With ωB97M-V//PBE0-D3(BJ), we obtain for the gas-phase reaction TaCl4(OiPr) → TaCl3(OiPr) + Cl a BDE at 298 K of 372.3 kJ/mol, a G(products) − G(reactants) at 298 K and 1 bar of 328 kJ/mol, a G(products) − G(reactants) at 500 K and 1 bar of 297 kJ/mol and a G(products) − G(reactants) at 700 K and 1 bar of 266 kJ/mol.

Calculations on the gas-phase reaction Ti(iPr)(NMe2)3 → Ti(NMe2)3 + iPr with ωB97M-V//PBE0-D3(BJ) (remark: unsure, as CCSD(T) disagrees) yield a BDE at 298 K of 224.9 kJ/mol, a G(products) − G(reactants) at 298 K and 1 bar of 167 kJ/mol, a G(products) − G(reactants) at 500 K and 1 bar of 127 kJ/mol and a G(products) − G(reactants) at 700 K and 1 bar of 89 kJ/mol.